Simulation summary

We ran MS2 on V2Ru4ZnSi [P4/mmm] (1 + 1 superlattice) (remark: doubtful: it includes the strain energy of another functional's geometry) and found that its enthalpy of formation is -0.5 eV/atom.
We ran r²SCAN on TiVB2 [#12] (2 + 2 superlattice) and found that its mean V–neighbor distance (7 nearest neighbors) is 2.306 angstrom and its mean Ti–neighbor distance (7 nearest neighbors) is 2.330 angstrom.
When YPtSiGe [#38] (1 + 1 superlattice) is calculated with vdW-DF-cx (remark: doubtful: it includes the strain energy of another functional's geometry), the enthalpy of formation is -0.9 eV/atom.
When LiCuGeSe3 [#1] (1 + 1 superlattice) is calculated with PET-OMAD-S (machine-learned potential), the bulk modulus K is 47 GPa.
We ran HSE06 on TiGeO4 [#88] and found that its energy at which optical absorption first reaches 10 per micrometre is 4.367 eV, its reflectance (589 nm) is 16.04 %, its index of refraction at 589 nm is 2.336, its extinction coefficient at 589 nm is 0.000, its index of refraction at 193 nm is 2.701 and its extinction coefficient at 193 nm is 1.266.
When Y3PtZn2 [#123] is calculated with v2-sregTM, the mean density of states in a window of roughly ±0.4 eV centred on E_F is 0.653 states/eV per atom.
We ran PET-OMAD-S (machine-learned potential) on CsSrSb [P4/nmm] and found that its enthalpy of formation is -0.8 eV/atom.
We ran HSE06 on K2BiSbS2Te2 [#6] (3 + 3 superlattice) (remark: doubtful: it includes the strain energy of another functional's geometry) and found that its enthalpy of formation is -0.7 eV/atom.
When ordered CaZn0.5Cd0.5P [#8] (1 + 1 superlattice) is calculated with HSE06, the energy at which optical absorption first reaches 10 per micrometre is 2.419 eV, the reflectance (589 nm) is 33.26 %, the index of refraction at 589 nm is 3.721, the extinction coefficient at 589 nm is 0.121, the index of refraction at 193 nm is 1.131 and the extinction coefficient at 193 nm is 1.972.
We ran r²SCAN on CoSnPb [#127] (1 + 1 superlattice) and found that its mean density of states in a window of roughly ±0.4 eV centred on E_F is 0.695 states/eV per atom.
We ran r²SCAN on ordered Mo0.5W0.5Fe3 [#38] (1 + 1 superlattice) (remark: doubtful) and found that its net magnetic moment μ is 1.6 Bohr magnetons per atom.
When LuSe2 [#129] is calculated with MS0 (remark: doubtful: it includes the strain energy of another functional's geometry), the enthalpy of formation is -1.5 eV/atom.